First-principles data

Calculations on valence-band holes in La3ScO6 in R-3, #148 with r²SCAN+SOC (remark: The holes are so heavy that they may hop rather than move in bands, which the calculation assumes) yield a Seebeck coefficient at 300 K (doping 1e+18 per cm³) of 753 μV/K, a Seebeck coefficient at 300 K (doping 1e+19 per cm³) of 555 μV/K, a Seebeck coefficient at 300 K (doping 1e+20 per cm³) of 357 μV/K and a Seebeck coefficient at 300 K (doping 1e+21 per cm³) of 165 μV/K. Calculations on DyCuS2 in Pnma with DFT (r2SCAN) yield a hole Frohlich coupling of 1.42, a hole polaron binding of 47 meV, a hole polaron mass of 1.1 m_e and a mean longitudinal polar phonon of 33 meV. Calculations on SrGeV2O8 in C2/c, #15 with DFT (r2SCAN) yield a strongest Raman line of 944 cm-1, a strongest Raman line percent of area of 27, a strongest Raman line efficiency of 220 ×10⁻⁹ per cm per sr, a total Raman efficiency of 800 ×10⁻⁹ per cm per sr and a mean electronic permittivity of 3.61. Calculations on LiSmEu2O4 in Pnma, #62 with DFT (r2SCAN) yield a rms displacement along one axis at 0 K (Li) of 0.074 Å, a rms displacement along one axis at 0 K (Sm) of 0.031 Å, a rms displacement along one axis at 0 K (Eu) of 0.035 Å and a rms displacement along one axis at 0 K (O) of 0.060 Å.